{"compound": "dipotassium diselenide", "space_group": "Immm", "method": "PET-MAD-S 1.6 (machine-learned potential)", "ΔHf [eV atom⁻¹]": -1.11}
{"compound": "LaCu", "space_group": "R-3m", "method": "rev-vdW-DF2", "ΔHf [eV atom⁻¹]": -0.12}